DFT results

DFT-HSE06 gives a Si dangling bond (backed by three C) with added Br near the interface of nitrided SiO2 on the polar faces of 4H-SiC (0.7 Å inside 4H-SiC at interface 1 with nitrided SiO$_2$ (Si face, (0001))) (remark: one site in one model; its depth differs with its charge) a net spin moment (charge state 0) of 0.00 μB, a length of the Br atom's shortest bond, to Si (charge state 0) of 2.201 Å and an intrinsic atomic orbital (IAO) charge of the Br atom (charge state 0) of -0.17 e.